Simulation summary

formula & space group & functional & mean Bader basin volume (Rb) [Å³] & mean Bader basin volume (Cd) [Å³] & mean Bader basin volume (Np) [Å³] & mean Bader basin volume (Se) [Å³] \\
\hline
Cd1 Np2 Rb2 Se6 & C2/m, #12 & r²SCAN+rVV10 & 29.2 & 18.7 & 20.3 & 37.3 \\